Computed values

We ran r2SCAN+rVV10 on BaSrZn₃ [Cmcm, no. 63] (remark: metallic, and in good metals electrons carry most of the heat) and found that its bulk over shear modulus is 2.03, its longitudinal sound speed is 2.70 km/s, its transverse sound speed is 1.47 km/s, its mean sound speed is 1.64 km/s, its Debye temperature is 159 K and its minimum lattice thermal conductivity is 0.33 W/(m K).
We ran r2SCAN+rVV10 on C₁₆H₁₇NO [P2₁, no. 4] and found that its bulk over shear modulus is 1.96, its longitudinal sound speed is 4.06 km/s, its transverse sound speed is 2.24 km/s, its mean sound speed is 2.50 km/s, its Debye temperature is 363 K and its minimum lattice thermal conductivity is 1.1 W/(m K).
When MgMnAu₂ [Fm3̄m, no. 225] is calculated with DFT-r2SCAN (remark: metallic, and in good metals electrons carry most of the heat), the bulk over shear modulus is 3.15, the longitudinal sound speed is 3.61 km/s, the transverse sound speed is 1.71 km/s, the mean sound speed is 1.92 km/s, the Debye temperature is 223 K and the minimum lattice thermal conductivity is 0.59 W/(m K).
When VFe₆Rh [P4/mmm, no. 123] is calculated with DFT-r2SCAN (remark: metallic, and in good metals electrons carry most of the heat), the bulk over shear modulus is 1.97, the longitudinal sound speed is 6.04 km/s, the transverse sound speed is 3.33 km/s, the mean sound speed is 3.71 km/s, the Debye temperature is 477 K and the minimum lattice thermal conductivity is 1.3 W/(m K).